DFT results

Q: What does r²SCAN give for a (001)-oriented surface of Li₄OCl₂ [No. 139]?
A: The γ_surf is 0.22 J/m2.